PBEsol+DMFT run on CoPdNi₂ (P4/mmm, no. 123), aluminum-on-cobalt substitution, 1 in every 8 substituted finished: largest long-lived d-shell local moment in the paramagnetic state = 1.398 μ_B, largest instantaneous d-shell magnetic moment = 1.804 μ_B
r2SCAN run on CaAgBi (Cmc2₁, no. 36), cadmium-on-silver substitution, 1 in every 8 substituted finished: unit-cell parameter a = 4.863 Å, cell length b = 8.527 Å, unit-cell edge length c = 7.788 Å, ⟨d_NN⟩ (dopant site, 7-fold coordination) = 3.124 Å, per-atom volume change ΔV/V_0 = 1.119 %